Within MACE-MPA-0 (machine-learned potential), a neutral Se vacancy (site 4 of 5) in Be2Zn3Se5 [R3m] (40-atom cell, from the pure elements) is found to have a formation energy of 4.72 eV.

Within PBEsol, neutral Hg on the Te site (next to 2 Cd and 2 Hg) in beryllium cadmium mercury telluride (BeCd2HgTe4) [Pmm2] (relative to the pure elements, supercell of 32 atoms) is found to have a formation energy of 1.54 eV.

Within PBEsol, a neutral vacancy on the Sc sublattice (13-fold site) in scandium selenide (Sc3Se) [P1] (32-atom supercell) (remark: doubtful: it relaxed to a cell whose proportions differ from the given one's by over 8%) is found to have a near-Fermi-level density of states (DOS, window half-width ≈ 0.4 eV) of 1.186 states/eV per atom.

Within GW (G0W0@PBEsol), a two-dimensional structure of As2OS2 [P1] (2-layer) is found to have a calculated electronic band gap of 3.08 eV.

Within MACE-MPA-0 (machine-learned potential), WCo8 [I4/mmm] (remark: without LO-TO splitting) is found to have a highest-frequency Γ mode without LO–TO splitting of 242 1/cm.

Hg at the Al position (7-fold site) in intermetallic Sr3Au2Al7 [C2/m] (substitution level 1/21) was studied in PBEsol, where its near-Fermi-level density of states (DOS, window half-width ≈ 0.4 eV) equals 0.428 states/eV per atom.

Au3AgCu2 [P4/mmm] was studied in EAM (force field), where its polycrystalline shear modulus in the Voigt-Reuss-Hill approximation equals 36.35 GPa, its E_Hill equals 99.83 GPa, its elastic constant C11 equals 201.1 GPa, its elastic constant C12 equals 94.01 GPa, its elastic constant C13 equals 118.7 GPa and its elastic constant C33 equals 135.0 GPa.

When Al2O3 (α, R-3c) is measured, the band gap is 8.7 eV (single crystal). theta-alumina [C2/m] was studied in r2SCAN, where its calculated E_g (direct) equals 5.877 eV.

Within r2SCAN+SOC, Zn at the Al position in intermetallic Zr2InAl [P4/mmm] (substitution level 1/8) is found to have a substitutional energy of 0.51 eV.

Within rMS-RPBEl, a neutral vacancy on the Y sublattice (next to 3 Si and 3 Te) in Y8Si3Te4Se [R-3m] (32-atom supercell) is found to have a near-Fermi-level density of states (DOS, window half-width ≈ 0.4 eV) of 0.293 states/eV per atom.

Nb substituting for Hf in Hf2InN [P63/mmc] (1 in 16) was studied in PBEsol, where its near-Fermi-level density of states (DOS, window half-width ≈ 0.4 eV) equals 0.351 states/eV per atom.

Pt at the B position in hexagonal magnesium boron nitride (substitution level 1/6) was studied in MS-PBEl, where its total spin moment m_s of the cell equals 1 μ_B and its largest local spin magnetic moment μ_spin equals 0.392 μ_B.

Within r2SCAN+SOC, neutral Zr on the Pd site (site 2 of 3) in intermetallic Zr3Pd5 [P4/mmm] (supercell of 32 atoms, under zirconium-rich conditions) (remark: doubtful: it includes the strain energy of another functional's geometry) is found to have a formation energy of 1.16 eV.

As measured, CdSe (wurtzite, P63mc) has an ionisation energy of 6.62 eV (photothreshold). Within LDA, the (001) surface of CdSe [P42/mnm] (6.5 Å film) is found to have an ionization potential of 5.67 eV.

Within M05-2X, Ru at the Ca position in calcium tungstate [I4_1/a] (x_Ru = 25%) is found to have a calculated width of the largest electronic gap close to E_F of 6.308 eV, a calculated E_LUMO − E_HOMO of 6.308 eV, a total spin moment m_s of the cell of 4 μ_B and a largest local spin magnetic moment μ_spin of 3.522 μ_B.

Within MS-PBEl, intermetallic PtAg [R-3m] is found to have a near-Fermi-level density of states (DOS, window half-width ≈ 0.2 eV) of 0.698 states/eV per atom and a mean Fermi velocity ⟨v_F⟩ of 5.173 10⁵ m/s.

Within MS2, intermetallic Mg2Ga [P6_3/mmc] is found to have a calculated electronic band gap of 0.00 eV.

Within r2SCAN, a neutral V vacancy in KVCl6 [F-43m] (32-atom cell) is found to have a calculated width of the largest electronic gap close to E_F of 0.618 eV and a calculated E_LUMO − E_HOMO of 0.000 eV.

The (010) surface of CsThS2F [P2_1/m] (slab thickness = 4.2 Å) was studied in r2SCAN, where its calculated E_g (direct) equals 3.068 eV.

The (100) surface of scandium(III) telluride [Fddd] (slab thickness = 8.1 Å) was studied in r2SCAN, where its surface energy γ equals 0.67 J/m².

The (110) surface of TaIr [P4/mmm] (10.1 Å film) was studied in optB86b-vdW (remark: doubtful: it includes the strain energy of another functional's geometry), where its surface energy γ equals 3.31 J/m².

The (11-20) surface of HgAsP [P3m1] (7.0 Å film) was studied in HSE06, where its calculated E_g (direct) equals 0.719 eV.

Within HSE06, Hg at the In position (4-fold site) in intermetallic MgLa2Zn4In3 [C222] (substitution level 1/9) is found to have a near-Fermi-level density of states (DOS, window half-width ≈ 0.4 eV) of 0.343 states/eV per atom.

The (11-20) surface of tantalum ruthenium nickel silicide (Ta2RuNiSi2) [R3m] (slab thickness = 10.2 Å) was studied in r2SCAN (remark: doubtful: the gap is so narrow that the bands may be crossed or inverted), where its calculated E_g (direct) equals 0.080 eV.